Simulation summary

HSE06+D3 gives AlIn₂Se₃ (aluminum indium selenide) (space group P1) (+1.2% strain applied along the [010] axis) a calculated smallest direct gap of 1.725 eV, an energy relative to the unstrained cell of 0.844 meV/atom and a uniaxial stress, positive in tension of 0.791 GPa.

GGA-PBEsol predicts that Pb₂LaBiO₆ (lead lanthanum bismuth oxide) (space group C2/m) has a calculated smallest direct gap of 1.572 eV.

rev-vdW-DF2 predicts that HgN3 (space group P21/c) (at 1.5 GPa) has a calculated smallest direct gap of 2.240 eV.

LAK gives BaAl₂ZrO₆ (barium aluminum zirconium oxide) (space group P2₁/c) (external pressure of 2.5 GPa) a calculated smallest direct gap of 4.799 eV.